Computed values

Compound; Space group; System; Method; Remark; Result
m-hafnium(IV) oxide; -; vacancy–Ba complex (VO–BaHf), lowest-energy structure taken separately for each charge; hybrid DFT (HSE06); "the supercell may bias an open shell's anisotropy; not checked against measurements"; "gradient of formation energy against tensile biaxial strain, (001) plane, charge -1, p-type limit (EF at VBM) -275 meV/%; formation energy change per unit tensile strain under [100] uniaxial stress, q = -1, EF at the valence band maximum -81 meV/%"
MgO; Fm-3m; N on O's site next to Na on Mg's site, in its lowest form at each charge; DFT (r2SCAN); "the supercell may bias an open shell's anisotropy; not checked against measurements"; "lowest (most negative or least positive) strain derivative of the formation energy among defect orientations, (001) biaxial tension, charge state +3, Fermi level at the valence band maximum -414 meV/%; (dE_f/dε_∥)_max over orientations, (001) biaxial strain, tension positive, q = +3, EF = E_VBM -303 meV/%; minimum ∂E_form/∂ε over orientations, uniaxial tension along [110] with lateral relaxation, charge state +3, Fermi level at Ev -238 meV/%; maximum strain derivative of the defect formation energy over orientations, uniaxial tension along [110], charge state +3, Fermi level at the VBM -109 meV/%"
monoclinic gallium sesquioxide; -; Mg–Be complex (MgGa–BeGa), lowest-energy structure taken separately for each charge; hybrid DFT (HSE06); "the supercell may bias an open shell's anisotropy; not checked against measurements"; "gradient of formation energy against tensile biaxial strain, (001) plane, charge -1, p-type limit (EF at VBM) -3 meV/%; formation energy change per unit tensile strain under [100] uniaxial stress, q = -1, EF at the valence band maximum -28 meV/%"
low quartz (silicon(IV) oxide); -; Hf–C complex (HfSi–CSi), lowest-energy structure taken separately for each charge; DFT (r2SCAN); "the supercell may bias an open shell's anisotropy; not checked against measurements"; "gradient of formation energy against tensile biaxial strain, (001) plane, charge +1, p-type limit (EF at VBM) -85 meV/%; minimum ∂E_form/∂ε over orientations, uniaxial tension along [100] with lateral relaxation, charge state +1, Fermi level at Ev -44 meV/%; maximum strain derivative of the defect formation energy over orientations, uniaxial tension along [100], charge state +1, Fermi level at the VBM -17 meV/%"